DFT results

r²SCAN+rVV10 run on LaPtAs [P6₃/mmc] finished: electronic DOS in a window of about ±0.4 eV centered on the Fermi energy = 0.303 states/eV per atom
DFT (LDA) run on Ca2MgZn4Al3 [C222], Ni substituting for Al (5-fold site), 1 in 9 finished: electronic DOS in a window of about ±0.4 eV centered on the Fermi energy = 0.486 states/eV per atom
DFT-r2SCAN run on A15 Mo3Al [Pm-3n], Bi substituting for Mo, 1 in 24 finished: electronic DOS in a window of about ±0.4 eV centered on the Fermi energy = 0.516 states/eV per atom
TM run on Ti₆NbBi [Amm2] finished: electronic DOS in a window of about ±0.4 eV centered on the Fermi energy = 1.228 states/eV per atom